Simulation summary

amorphous InGaZnO₄ quenched at 3 K/ps, O atom (neighbours Ga at 1.82 Å (which has 4 O), Ga at 1.84 Å (4 O), In at 2.23 Å (6 O); 2.35 Å from the defect) at interstitial H (charge -1; as H on metal; nearest metals Ga at 1.6 Å, Zn at 2.0 Å, Ga at 2.7 Å, Ga at 2.8 Å and Zn at 3.0 Å) by r2SCAN (remark: such values missed their lab check; a learned potential made the glass; usually not the lowest form at this charge) → C_Q (e²qQ/h) of ¹⁷O 4.37 MHz, EFG asymmetry parameter η 0.61